First-principles data

PET-OMAD-S+D3(BJ) (machine-learned potential) gives orthorhombic Ir2S3 [Pbcn, no. 60] a formation enthalpy of -0.59 eV per atom. In experiments on it, the formation enthalpy is -56 kcal/mol (298 K).
rev-vdW-DF2 gives Ti3Te2Se [C2/m] (remark: doubtful: it relaxed to a cell whose proportions differ from the given one's by over 8%) a formation enthalpy of -0.84 eV per atom.
PBEsol gives tetragonal YTi2Rh3 [P4/mmm, no. 123] a formation enthalpy of -0.76 eV per atom.
SevenNet-l3i5 (machine-learned potential) predicts that Cr2Se2ClI [Pmm2] (remark: doubtful: it includes the strain energy of another functional's geometry) has a formation enthalpy of -0.64 eV per atom.
SevenNet-l3i5 (machine-learned potential) predicts that rhombohedral BaGe7As12 [R-3, no. 148] has a formation enthalpy of -0.15 eV per atom.
TM gives orthorhombic Sc2Se2Te [Immm, no. 71] (remark: doubtful: it includes the strain energy of another functional's geometry) a formation enthalpy of -1.57 eV per atom.
PBEsol predicts that tetragonal IrCo2Ni [P4/mmm, no. 123] has a formation enthalpy of 0.04 eV per atom.
PBEsol predicts that orthorhombic HfTi3Cr2Si4 [Amm2, no. 38] has a formation enthalpy of -0.67 eV per atom.
r²SCAN gives hexagonal V2Fe3Si [P63/mmc, no. 194] a formation enthalpy of -0.23 eV per atom.
LDA predicts that a sheet of BiSbSe2Te [P21/m] (1 layer) has a formation enthalpy of -0.18 eV per atom.
r²SCAN gives an atomically thin sheet of orthorhombic CdSnSCl2 [Cmcm, no. 63] (1L) (remark: doubtful: it includes the strain energy of another functional's geometry) a formation enthalpy of -1.00 eV per atom.
r2SCAN+rVV10 gives RuNi3Al4 [P4/mmm] a formation enthalpy of -0.69 eV per atom.
r²SCAN predicts that rhombohedral Sc3Rh4Cu [R-3m, no. 166] has a formation enthalpy of -0.85 eV per atom.
PBEsol predicts that Sr3MgHf2Zr2Sb8 [C2/m] has a formation enthalpy of -0.67 eV per atom.
PBEsol+D3(BJ) predicts that triclinic GeC2Sn3Si2 [P1, no. 1] (remark: doubtful: it includes the strain energy of another functional's geometry) has a formation enthalpy of 0.41 eV per atom.
r2SCAN+SOC gives tetragonal Lu2Cu2In [P4/mbm, no. 127] (remark: doubtful: it includes the strain energy of another functional's geometry) a formation enthalpy of -0.44 eV per atom.
r2SCAN+SOC predicts that orthorhombic Ca2CdSb2 [Cmc21, no. 36] (remark: doubtful: it includes the strain energy of another functional's geometry) has a formation enthalpy of -0.96 eV per atom.
HSE06 predicts that orthorhombic ordered Sn0.75Ge0.25O2 [Immm, no. 71] has a formation enthalpy of -1.70 eV per atom.
r²SCAN predicts that In4SbAs3Sn4S4 [R3m] has a formation enthalpy of -0.27 eV per atom.
MS-B86bl gives orthorhombic CaPdAs2 [Cmcm, no. 63] (remark: doubtful: it includes the strain energy of another functional's geometry) a formation enthalpy of -0.77 eV per atom.
r²SCAN predicts that Rh6CrReAs8 [Cm] (remark: doubtful: it includes the strain energy of another functional's geometry) has a formation enthalpy of -0.42 eV per atom.
MACE-MPA-0 (machine-learned potential) predicts that orthorhombic La2Cu2O5 [Pbam, no. 55] has a formation enthalpy of -2.29 eV per atom.
MS2 predicts that CsPS3 [Immm] has a formation enthalpy of -0.80 eV per atom.
PBEsol predicts that rhombohedral Hf2Ta5C7 [R-3m, no. 166] has a formation enthalpy of -0.80 eV per atom.
optB88-vdW gives orthorhombic Au3InBiSb [Amm2, no. 38] (remark: doubtful: it includes the strain energy of another functional's geometry) a formation enthalpy of 0.00 eV per atom.
LAK gives tetragonal Lu2GeTe [I-42d, no. 122] (remark: doubtful: it includes the strain energy of another functional's geometry) a formation enthalpy of -0.62 eV per atom.
MACE-MPA-0 (machine-learned potential) predicts that Ni2Pd2Cu [Cmcm] has a formation enthalpy of 0.02 eV per atom.
HSE06 predicts that monoclinic ZnMoO4 [C2/m, no. 12] has a formation enthalpy of -1.82 eV per atom. Experimentally, ZnMoO4 (P-1) has a formation enthalpy of -1139.7 kJ/mol, or -1.9687 eV/atom.
PBEsol gives cubic IrIn2 [Fm-3m, no. 225] a formation enthalpy of -0.14 eV per atom.
r2SCAN+SOC gives Mo4GaGeC2 [P-6m2] (remark: doubtful: it includes the strain energy of another functional's geometry) a formation enthalpy of -0.12 eV per atom.
MACE-MPA-0+D3(BJ) (machine-learned potential) predicts that an atomically thin sheet of monoclinic SnZrBr6 [C2/m, no. 12] (1L) has a formation enthalpy of -1.37 eV per atom.
PBEsol gives TlMnSbI6 [P312] a formation enthalpy of -0.59 eV per atom.